tetragonal WGe2 [I4/mmm], -0.75% uniaxial strain along [001]; DFT-r2SCAN; density of states within about 0.2 eV of the Fermi level 0.199 states/eV per atom; mean Fermi velocity 4.737 10⁵ m/s
trigonal ordered W0.5Mo0.5N [P-3m1], +2% biaxial strain in the (10-10) plane; LAK; density of states within about 0.2 eV of the Fermi level 0.448 states/eV per atom; mean Fermi velocity 7.276 10⁵ m/s
Pt; PW91; density of states within about 0.2 eV of the Fermi level 1.762 states/eV per atom; mean Fermi velocity 4.368 10⁵ m/s
D022 NbPd3 [I4/mmm], +0.8% biaxial strain in the (100) plane; DFT-r2SCAN; density of states within about 0.2 eV of the Fermi level 0.454 states/eV per atom; mean Fermi velocity 4.752 10⁵ m/s; energy relative to the unstrained cell 1.348 meV/atom; mean in-plane stress, positive in tension 1.786 GPa
FeB-type TiSi [Pnma], +1.5% uniaxial strain along [001], other dimensions held; AM05; density of states within about 0.2 eV of the Fermi level 0.314 states/eV per atom; energy relative to the unstrained cell 3.345 meV/atom; uniaxial stress, positive in tension 4.684 GPa
antiperovskite Co3SnC, +1.2% biaxial strain in the (001) plane; DFT-r2SCAN; density of states within about 0.2 eV of the Fermi level 0.384 states/eV per atom; spin polarisation near the Fermi level -40.59 %; largest spin moment on one atom 1.048 μB
cubic TiRh3 [Pm-3m]; DFT-PBE; density of states within about 0.2 eV of the Fermi level 0.922 states/eV per atom; shear modulus (Hill average) 126.5 GPa; Young's modulus (Hill average) 321.1 GPa; elastic constant C11 341.3 GPa; elastic constant C12 176.8 GPa; elastic constant C44 168.9 GPa
NbSnS2Se2, nanosheet, on the lattice of VSnS2Se2; DFT-PBE; density of states within about 0.2 eV of the Fermi level 0.451 states/eV per atom